DFT results

When monoclinic bismuth manganese selenide Bi2MnSe4 (No. 12) is calculated with r²SCAN+rVV10, the nearest neighbours (Mn–Se) is 2.59 Å and the nearest neighbours (Bi–Se) is 2.75 Å.
We ran r2SCAN meta-GGA on Sr3P6O6N8 (P-3) and found that its strongest infrared line is 875 cm-1, its strongest infrared line's intensity is 6607 km/mol, its total infrared intensity is 23317 km/mol and its highest polar longitudinal frequency is 1273 cm-1.